| Crystal | Symmetry | System | Theory | Result |
|---|---|---|---|---|
| rhombohedral SnZrS2 | R-3m | 119Sn Mössbauer resonance | DFT (r2SCAN) | isomer shift against CaSnO3 or SnO2 (Sn) 3.20 mm/s; quadrupole splitting (Sn) -1.36 mm/s; field gradient Vzz (Sn) 16.4 ×10²¹ V/m²; field gradient's asymmetry (Sn) 0.00 |
| tetragonal PtCoBa2N | P4/mmm | - | DFT (r2SCAN) | resistivity times mean free path along worst axis 163 ×10⁻¹⁶ Ω m² |
| triclinic ZnBa2B6O12 | P-1 | - | DFT (r2SCAN) | mean electron mass 0.68 m_e |
| α-zinc pyrovanadate | - | - | DFT (r2SCAN) | electron density of states mass 7.1 m_e; effective density of conduction states at 300 K 4.7e+20 per cm³; distance to the next conduction band 0.12 eV; hole mass 2.2 m_e; hole density of states mass 3.5 m_e; effective density of valence states at 300 K 1.7e+20 per cm³ |